DFT results

amorphous InGaZnO₄ cooled from the melt at 270 K/ps, H atom (neighbours Ga at 1.57 Å (which has 3 O), In at 2.35 Å (5 O); nearest O at 2.48 and 2.73 Å) at an O vacancy holding two H (charge +2; as one H on metal and a hydroxyl; the missing O was bonded to 2 In and 1 Ga; nearest metals Ga at 1.8 Å, In at 2.4 Å, Zn at 2.9 Å, In at 3.0 Å and In at 3.7 Å) / LAK on r2SCAN geometries (remark: such values missed their lab check, which had only other elements; a learned potential made the glass) / nuclear quadrupole coupling constant C_Q of ²H 0.090 MHz / quadrupolar asymmetry parameter ηQ 0.02